Ge2Te3 (C2)
functional: r²SCAN
average volume per atom: 36.0 A^3/atom

Y3As2Te (C2/m)
functional: r2SCAN with the coupling to phonons
linear specific heat coefficient at the r2SCAN level: 5.07 mJ/(mol K²)

MgTi3O (Cmcm)
functional: r²SCAN
average volume per atom: 14.8 A^3/atom

orthorhombic lutetium nickelate
functional: r2SCAN, by a search for non-collinear orders
total magnetization from a noncollinear calculation: 1.00 μB per formula unit

SrAg (Cmcm), spin-orbit: if heavy
functional: anisotropic Eliashberg theory in r2SCAN
r2SCAN superconducting critical temperature from the anisotropic Eliashberg equations with any spin–orbit coupling (SOC) correction applied: 0.0 K

NaMo3Se3 (P63/m)
functional: r2SCAN+rVV10
MFP below which phonons contribute 50% of κ_lat at 300 K (r²SCAN, BTE): 16.5 nm
four-phonon scattering fraction for heat-carrying modes at 300 K from the Boltzmann transport equation with r2SCAN: 14.7 %

Nb3Al2C (P4132)
functional: r2SCAN, intrinsic part, bands filled at 300 K
σSH (r2SCAN, spin ∥ spin current): 0 ħ/e S/cm
r2SCAN SHC: -62 ħ/e S/cm

Pt2In3 (P-3m1), (0001) surface
functional: r2SCAN+rVV10
γ_surf: 1.26 J/m²

Ho3FeO6 (R-3)
functional: r²SCAN
remark: without scattering by spins
κ_lat along the a axis at 300 K from the phonon Boltzmann equation in r2SCAN: 8.62 W/m-K
κ_lat,b (300 K, BTE, r2SCAN): 8.62 W/m-K
lattice thermal conductivity along the c axis at 300 K (BTE, r2SCAN): 7.13 W/m-K
κL (avg., isotopically pure, 300 K, r2SCAN-BTE): 8.12 W/m-K
largest principal value of the r2SCAN BTE lattice thermal conductivity tensor at 300 K: 8.62 W/m-K

BiPtTe (210) surface (P213)
functional: r2SCAN+rVV10
work function φ: 4.45 eV

RbYTe2 (P63/mmc)
functional: r2SCAN+rVV10
κ_lat along the a axis at 300 K from the phonon Boltzmann equation in r2SCAN: 3.10 W/m-K
κ_lat,b (300 K, BTE, r2SCAN): 3.10 W/m-K
lattice thermal conductivity along the c axis at 300 K (BTE, r2SCAN): 1.97 W/m-K
MFP below which phonons contribute 50% of κ_lat at 300 K (r²SCAN, BTE): 15.7 nm
κL (avg., isotopically pure, 300 K, r2SCAN-BTE): 2.76 W/m-K
four-phonon scattering fraction for heat-carrying modes at 300 K from the Boltzmann transport equation with r2SCAN: 10.4 %

Zn2Si2AsP3 (C2)
functional: HSE06, with r2SCAN's spin-orbit correction
calculated photodiode band gap: 1.86 eV